Calculated properties

When CO on fluorinated α-Al2O3(1-102) (8.2 terminal and 8.2 bridging F per nm²) (not dissociated, surface concentration 0.82E14 cm-2) is calculated with HSE06-D3//r²SCAN+rVV10 (remark: not checked against measurements; the surface is metastable, as it has a lower form), the ΔE_ads (negative means binding) is -0.18 eV.

We ran PBE0-D3(BJ)/SMD//B3LYP-D4 on HF attack on the phosphosilicate glass (PSG) model cluster PO(OH)2-OPO(OH)2 in water with rupture of the P–O bond (1 M etchant, 3 more waters treated explicitly, associative channel, distinct from the lowest-lying path found) (remark: this method missed its lab check; rough, as a constrained structure stands in for a saddle) and found that its ΔG‡(25 °C, largest rise from reactants or any earlier minimum) is 99.5 kJ/mol.

We ran ωB97M-V/SMD//B3LYP-D4 on the wet-etch step in which aqueous HF cleaves the Si-H bond on silicon (modeled as the cluster SiH(SiH3)(OH)-H) (explicit solvation by 3 further H2O, 1 mol dm⁻³ etchant, by an associative mechanism) (remark: this method missed its lab check; in ωB97M-V/SMD it lies below a neighboring minimum, so is no barrier from that side) and found that its free energy of activation from the separated reactants to the first transition state at 25 °C (Si–F bond formation with 2 hydrogen transfers) is 55.0 kJ/mol.

We ran harmonic transition-state theory on RPBE//rev-vdW-DF2 on the reaction Si2Cl6* → SiCl2SiCl3* + Cl* on Ni-terminated δ-Ni2Si(100) (axes b < a < c) precovered with 22.9 Ni per nm² (1.05 nm² cell) (remark: the saddle is mainly another motion than the bond's breaking; may be too fast, as any rise to the separated fragments isn't counted) and found that its reactive sticking coefficient at 300 °C (log10) is -11.0.

When the band of the Si-O stretch of OH bonded to Si (one mode per cell) at the reacting site after the step O-H* + MoO2Cl2 → O-MoO2Cl* + HCl on OH/H-terminated Si(100)-(2×1) (one of each per dimer, all OH on the same side of the dimer row) (1.2 nm² supercell) is calculated with PBEsol (remark: not checked against measurements; the product may have lower forms; rough, from few k-points), the integrated IR absorption intensity per cell, summed over both in-plane polarisations is 200 km/mol.

We ran harmonic transition-state theory on rev-vdW-DF2 on RhCl(CO)2* → Rh(CO)2* + Cl* on Al/Rh-terminated RhAl(110) with 5.9 preadsorbed CH3 per nm² (1.01 nm² surface supercell) (remark: this method missed its lab check on clean surfaces' barriers; any barrier to entering the layer is left out; no saddle, as the path falls straight to the products; may be too fast, as any rise to the separated fragments isn't counted) and found that its log10(s_r) at 300 °C, with s_r the reactive sticking coefficient without blocking by the layer is 0.0.

When an F atom (bonded to Xe) of intact adsorbed XeF2 on hydroxylated monoclinic HfO2(001) surface (7.6 bridging OH/nm²) (surface coverage 0.95 nm⁻²) is calculated with HSE06 ΔSCF on r²SCAN+rVV10 geometries (remark: not checked against measurements; at best metastable, as a reacted form is lower; less sure, as electrons probably drifted into a level that the hole pulls down), the F 1s core-electron binding energy shift (ΔCEBE) relative to F bound to Xe in an isolated XeF2 molecule is -0.81 eV.

When the reaction RuCp2* + H* → Ru(Cp)* + CpH* on Al/Ru-terminated RuAl(110) is calculated with optB88-vdW//rev-vdW-DF2 (remark: this method puts whole depositions too far uphill), the energy of reaction with all species adsorbed separately is -1.61 eV.